DFT results

Within PBEsol (partly with r²SCAN force constants) + T-matrix, interstitial H in zinc-blende GeSi (F-43m) (ordered model, charge -1) (remark: not checked against measurements; from a small supercell, whose images affect the defect strongly; the real, disordered material conducts heat much less well) is found to have a phonon frequency at the scattering resonance of 2.2 THz.

Within HSE06 (partly with r²SCAN force constants) + T-matrix, an Ag<sub>Al</sub> center in alpha-Al<sub>2</sub>O<sub>3</sub> (charge -2, Ag relaxed off the site) (remark: not checked against measurements; the defect's scattering is probably a little low; a weak resonance can come from the cell's size) is found to have a phonon frequency at the scattering resonance of 2.6 THz.

Within HSE06 (partly with r²SCAN force constants) + T-matrix, a Zr<sub>B</sub> center in zinc-blende BP (F-43m, cubic) (charge +1, Zr relaxed off the site) (remark: not checked against measurements; from a small supercell, whose images affect the defect strongly) is found to have a phonon frequency at the scattering resonance of 4.1 THz.

Within r²SCAN + T-matrix, S on N's site in β-Si3N4 (P63/m) (2c (on the threefold axis) N site, charge +1) (remark: not checked against measurements; the defect's scattering is probably a little low; a weak resonance can come from the cell's size; this method makes the pure crystal's conductivity far too high) is found to have a phonon frequency at the scattering resonance of 5.2 THz.